Calculated properties

formula & symmetry & theory & result \\
\hline
barium chlorate & Fdd2, No. 43 & r²SCAN & EFG V$_{zz}$ (Ba) -3.05 ×10²¹ V/m²; electric field gradient asymmetry η at the barium nucleus 0.38; absolute value of the nuclear quadrupole coupling constant of barium 17.4 MHz; frequency of the uppermost Ba NQR line 8.91 MHz; EFG V$_{zz}$ (Cl) -28.8 ×10²¹ V/m²; electric field gradient asymmetry η at the chlorine nucleus 0.03 \\
BiSnSc$_4$N & Cmcm, No. 63 & r²SCAN & Fermi-level density of states g(E$_F$) in the presence of SOC 0.47 per eV per atom \\